GeSe, sheet by DFT-PBEsol => ionization potential 4.3 eV